Computed values

## Ag2CdSnTe4 (I-4, no. 82), temperature: 300
r2SCAN results
c-axis κ_lat at 300 K from first-principles Boltzmann transport (r²SCAN): 1.49 W/m-K

## ZnPd3O7 (R-3), temperature: 300
r2SCAN results
c-axis κ_lat at 300 K from first-principles Boltzmann transport (r²SCAN): 7.98 W/m-K

## Mg2SbN3 (Imm2, no. 44), temperature: 300
r2SCAN results
c-axis κ_lat at 300 K from first-principles Boltzmann transport (r²SCAN): 46.10 W/m-K

## Mo2SiSe2S4 (P-3m1), temperature: 300
r2SCAN+rVV10 results
c-axis κ_lat at 300 K from first-principles Boltzmann transport (r²SCAN): 1.22 W/m-K

## TiPdPb (Fmm2, no. 42), temperature: 300
r2SCAN results
c-axis κ_lat at 300 K from first-principles Boltzmann transport (r²SCAN): 1.77 W/m-K

## Li2Zn2InGa5As8 (Pmm2), temperature: 300
r2SCAN+rVV10 results
c-axis κ_lat at 300 K from first-principles Boltzmann transport (r²SCAN): 6.79 W/m-K

## Cs3CdGaO4 (P212121, no. 19), temperature: 300
r2SCAN results
c-axis κ_lat at 300 K from first-principles Boltzmann transport (r²SCAN): 0.49 W/m-K

## Zn3V2O8 (R-3m, no. 166), temperature: 300
r2SCAN results
c-axis κ_lat at 300 K from first-principles Boltzmann transport (r²SCAN): 4.22 W/m-K
κL(isotopically pure)/κL(natural) − 1 (r2SCAN, 300 K): 0.6 %